r²SCAN gives substitutionally disordered FCC Cu0.75Ni0.25 (remark: this method probably overstates the magnetism) a mean Bader charge of Ni of -0.06 e and a mean Bader charge of Cu of 0.02 e.
r2SCAN+rVV10 gives a shorted capacitor of wurtzite Al0.67Sc0.33N (0001) between Ru(0001) electrodes (6 cation planes thick, ordered alloy with zigzag chains of the rarer cation, hcp Ru strained to fit the film, abrupt single-domain model, at the interface that the polarization points toward) (remark: not checked against measurements) a number of contacts per unit area between film Al and electrode Ru atoms of 15.7 per nm², a shortest distance from a film aluminum atom to an electrode ruthenium atom of 2.60 angstrom, an average contact length d_avg from aluminum in the film to ruthenium in the electrode of 2.87 angstrom, a number of contacts per unit area between film Sc and electrode Ru atoms of 14.5 per nm², a shortest distance from a film scandium atom to an electrode ruthenium atom of 2.77 angstrom and an average contact length d_avg from scandium in the film to ruthenium in the electrode of 3.24 angstrom.
ωB97M-V//ωB97X-D3(BJ) predicts that gaseous ReO (name: rhenium monoxide) (remark: the doublet is spin-contaminated, so the true gap may differ much; a ground state's spin is unsure; lacks the spin-orbit correction) has a ΔEel(quartet → doublet) of 0.09 eV.
RPBE-D3//r2SCAN+rVV10 gives WCl6 adsorbed on hydroxylated α-cristobalite SiO2(101) with 4.9 single Si–OH groups per nm² (molecular adsorption, coverage 0.61 nm⁻²) (remark: the same calculation in r2SCAN+rVV10 missed its lab check) an energy of adsorption, negative when adsorption is favorable of -0.48 eV.
r2SCAN+rVV10 gives the reaction MoO2Cl2 → MoOCl2* + O* on bare NiAl(110) (0.92 nm² cell) (remark: other bonds change too) a Mo–O separation at the saddle point for the bond that breaks of 2.76 angstrom and a lower bound on the imaginary frequency of the transition state of 67 cm^-1.
r2SCAN+rVV10 predicts that an SnS-type monolayer of GeS (at -2% strain along the zigzag axis with the other axis held, in a form with the cell's two metals shifted opposite ways, on the polar form's lattice) (remark: not checked against measurements; the gap closes away from the polar form, so it's sensitive to the k-mesh) has a total energy with respect to the polar structure of 261.48 meV per 4-atom cell.
HSE06 on r2SCAN geometries predicts that an In atom (bonded to 6 O at 2.14 to 2.39 Å) in indium zinc oxide (amorphous, 2 In per 1 Zn) (pristine, quenched model 2) (remark: such values missed their lab check, which had only other elements; a learned potential made the glass) has a C_Q(¹¹⁵In) of 229 MHz.
harmonic transition-state theory on optB88-vdW//rev-vdW-DF2 gives *CH3I → *CH3 + *I on the N/Ti-terminated TiN(100) facet (remark: the same calculation in rev-vdW-DF2 missed its lab check on barriers) a base-10 logarithm of the forward reaction rate constant in s⁻¹ at 200 °C of 10.7, a base-10 logarithm of the forward reaction rate constant in s⁻¹ at 300 °C of 11.0, a base-10 logarithm of the forward reaction rate constant in s⁻¹ at 400 °C of 11.3, a log10 of the reverse rate constant in s⁻¹ at 300 °C, per site at unit coverages of -2.3 and a log10 of the reactive sticking probability at 300 °C of 0.0.
ωB97M-V//ωB97X-D3(BJ) predicts that gaseous RuCl2(NH2)⁺ (cation of: amidodichlororuthenium) has a ground-state multiplicity of 3.
RPBE//rev-vdW-DF2 predicts that CHOH on EtCp-precovered Ru(0001) (1.3 EtCp/nm²) (simulation cell of 1.59 nm² in the surface plane) (remark: the same calculation in rev-vdW-DF2 missed its lab check on clean surfaces; an adsorbed state may be short-lived) has a ΔE_form with CH4, H2O and H2 gases as the energy reference of 2.14 eV.
HSE06 on r2SCAN geometries predicts that an O atom (bonded to 2 In and 2 Zn; 3.19 Å from the defect) at an O vacancy (charge 0; the missing O was bonded to 2 In and 2 Zn; nearest metals In at 1.5 Å, Zn at 2.3 Å, In at 2.3 Å, Zn at 3.3 Å and Ga at 3.4 Å) in amorphous InGaZnO4 of low density (5.24 g/cm³) (remark: such values missed their lab check; a learned potential made the glass) has a C_Q(¹⁷O) of -2.17 MHz.
r2SCAN+SOC gives In9La11Ni4 (space group Cmmm) (r2SCAN-optimized geometry with lattice parameters c < a < b) a ballistic conductance per unit area across the (111) plane of 0.332 ×10¹⁵ S/m².
rev-vdW-DF2 on r2SCAN+rVV10 geometries gives Sb adatom on a free-standing 1T-TiS2 monolayer containing a single top-layer S vacancy (remark: the same calculation in r2SCAN+rVV10 missed its lab check) an E_sheet + E_free atom − E_sheet+atom at the most stable site of 2.50 eV, an energy at the penetration transition state, referenced to the free atom of 0.36 eV, a relative energy of the deepest site (zero: adatom on pristine sheet) of -0.61 eV and an energy of the penetration transition state referenced to the adatom on the pristine sheet of 2.25 eV.
rev-vdW-DF2 gives the reaction Al(CH3CH(CH2)CH3)3* + Ti(N(CH3)2)2Cl2* → Al(CH3CH(CH2)CH3)3Cl* + Ti(N(CH3)2)2Cl* on Al-terminated Al3Ti(110) (remark: this method missed its lab check) an activation barrier with respect to the separately adsorbed reactants of 0.59 eV.
r²SCAN predicts that a free-standing 1.04 nm diameter [110] nanowire of W (space group Im-3m) (24 atoms per repeat) (remark: not checked against measurements; magnetic here, unlike the bulk, perhaps spuriously) has an energy per atom relative to the bulk crystal at 0 K of 1.490 eV/atom and a surface excess energy based on nominal area at 0 K of 3.90 J/m^2.
r2SCAN+rVV10 gives NH adsorbed on bare cubic TaN(100), distorted (coverage 0.65 per nm², intact) (remark: the thin slab distorts; the surface is metastable, as it has a lower form) a shortest N-Ta bond length between adsorbate and surface of 1.76 angstrom and a maximum change in N–H bond length upon adsorption of -0.033 angstrom.
optB88-vdW//rev-vdW-DF2 gives MoO2Cl2(g) + 5 SiH4(g) → MoSi2(s) + SiCl2(g) + 2 SiO(g) + 10 H2(g) (remark: this method missed its lab check, putting depositions too far uphill) an electronic energy of reaction of 1.67 eV, a Gibbs reaction energy at 200 °C, all gases at 1 bar each of -2.59 eV, a Gibbs reaction energy at 300 °C, all gases at 1 bar each of -3.39 eV and a Gibbs reaction energy at 400 °C, all gases at 1 bar each of -4.21 eV.
r²SCAN predicts that t-ZrO2 (space group P42/nmc) with uncompensated vacancies on 3.12% of the O sublattice (pseudomorphic to the polar phase's (111) plane biaxially strained by +2%, adopting its own minimum-energy orientation, Zr32O62 cell) (remark: not checked against measurements; the tetragonal cell is distorted, and is tetragonal only on average) has an average high-frequency dielectric constant ε∞ of 5.43.
HISS gives the Vac_Al defect in wurtzite AlN (space group P63mc) (net magnetization 2 μB (q = +1), 3 μB (q = 0)) (remark: may be a broken-symmetry spin state; this method missed its lab check) a (+1/0) charge transition level above the VBM of 1.67 eV and a (+1/0) charge transition level below the CBM of 4.94 eV.
r2SCAN+rVV10 predicts that dysprosium-doped wurtzite AlN (16.7% of cation sites) (stress-free, single Al40Dy8N48 special quasirandom structure, lowest-barrier path found without constraints for polarization reversal in 48 formula units) (remark: not checked against measurements) has a ferroelectric switching barrier of 65.9 meV per formula unit.
a collision-limit estimate on ωB97M(2)//PBE0-D3(BJ) gives the gas-phase reaction SiH2(thf) → SiH2 + THF (thf: tetrahydrofuran) (remark: not checked against measurements) a log10 of an upper bound on the high-pressure rate constant in s⁻¹ at 200 °C of 7.1, a log10 of an upper bound on the high-pressure rate constant in s⁻¹ at 300 °C of 8.9 and a log10 of an upper bound on the high-pressure rate constant in s⁻¹ at 400 °C of 10.1.
r²SCAN gives Hf interstitial migration in diamond cubic Si (path: the lowest for long-range travel, charge 0) (remark: a change of spin could lower the barrier; this method missed its lab check) a lowest principal value of the elastic dipole difference, saddle point minus orientation-averaged ground state (positive = expansive) of -3.2 eV, a middle principal value of the elastic dipole difference between the transition state and the orientational average of the ground state, positive for expansion of 6.1 eV and a largest principal value of the saddle-point elastic dipole tensor relative to the orientationally averaged ground-state dipole tensor (positive for lattice expansion) of 16.7 eV.
r²SCAN predicts that polar orthorhombic (Pca21) HfO2 with Fe on 6.25% of the cation sites and compensating vacancies on 1.56% of the O sites (stress-free, one quasi-random Hf30Fe2O63 cell) (remark: not checked against measurements) has an average high-frequency dielectric constant ε∞ of 4.80.
r2SCAN+rVV10 predicts that the reaction O-H* + MoCp2H2 → O-MoH2(C5H5)* + CpH (MoCp2H2 = bis(cyclopentadienyl)dihydridomolybdenum) on a-MoO3 surface (4.1 OH nm⁻²) representing the native oxide of molybdenum (lateral cell area: 1.46 nm²) (remark: not checked against measurements; one patch of a glass that a learned potential made) has an overall reaction energy, separated reactants to separated products of -0.51 eV and an overall reaction energy, separated reactants to separated products (annealed surface) of -0.62 eV.